Formula; Symmetry; System; Method; Result
YZnPS; -; neutral P-on-S antisite in a sheet, 32-atom cell; HISS; "calculated HOMO-LUMO gap 1.111 eV; total spin moment per cell 1 μB"
HfS3; P2_1/m; nickel incorporated on the sulfur sublattice (site 3 of 3), 16.7% Ni substitution; rVV10; calculated HOMO-LUMO gap 0.147 eV